Computed values

As₄O₅ in P2₁/m by PBEsol+D3(BJ) → calculated smallest direct gap 1.970 eV
Sc₂O₂S (scandium oxysulfide) in P3̄m1 by TASK → calculated smallest direct gap 3.867 eV
rhombohedral BTO, +1% uniaxial strain along [11-20] by LDA → calculated smallest direct gap 2.548 eV; vs expt.: unstrained BaTiO3 (tetragonal, P4mm): smallest direct gap = 3.13 eV (single crystal, 298 K, from k^2 extrapolation, optical absorption edge)
lead cadmium selenide PbCd₄Se₅ in Imm2, +3.6% shear strain between [100] and [010] by HSE06 → calculated smallest direct gap 2.158 eV, energy relative to the unstrained cell 0.907 meV/atom, shear stress 0.261 GPa
ordered AlP₀.₈As₀.₂ in I4̄m2, -3.6% uniaxial strain along [100] by ωB97X (remark: doubtful: the k-mesh, or the interpolation on it, may be too coarse) → calculated smallest direct gap 7.702 eV
2H-chromium disulfide, +5.4% shear strain between [11-20] and [0001] by r2SCANh → calculated smallest direct gap 1.561 eV
HgZn2CdSSe3 in Cm, +1.5% biaxial strain in the (001) plane, other dimensions held by HSE06 → calculated smallest direct gap 1.250 eV, energy relative to the unstrained cell 4.442 meV/atom, mean in-plane stress, positive in tension 1.826 GPa
beryllium cadmium telluride BeCd₅Te₆ in R3 by r2SCAN0 → calculated smallest direct gap 2.772 eV
GeSe₂ (germanium diselenide) in I4̄2d, -3% biaxial strain in the (110) plane by HSE06 → calculated smallest direct gap 2.821 eV; vs expt.: unstrained GeSe2 (P21/c): band gap = 2.5 eV (crystalline)
cubic SrTiO3 in Pm-3m, +2.25% shear strain between [110] and [001] by HSE06 → calculated smallest direct gap 3.587 eV; vs expt.: unstrained SrTiO3 (cubic perovskite, Pm-3m): smallest direct gap = 3.75 eV
GaB₃N₃P in R3m by HSE06 → calculated smallest direct gap 2.167 eV
NaInO₂ (sodium indate) in R3m by PBEsol → calculated smallest direct gap 1.865 eV; vs expt.: NaInO2 (R-3m): band gap = 3.9 eV (powder)
10H-silicon carbide in P3m1, -0.5% biaxial strain in the (10-10) plane by optB86b-vdW → calculated smallest direct gap 3.131 eV; vs expt.: unstrained SiC (3C, F-43m): smallest direct gap = 5.8 eV (X5v-X1c critical point transition, assigned with band calculation, reflectivity)
GeSi₂ in I4₁/amd, +2% uniaxial strain along [100], other dimensions held by GLLB-SC → calculated smallest direct gap 0.688 eV
MgCO₃ (magnesium carbonate) in P321, +1% uniaxial strain along [0001] by evGW0@r2SCAN → calculated smallest direct gap 9.074 eV
Cu3In2AlO6 in C2/m by SG4 → calculated smallest direct gap 0.793 eV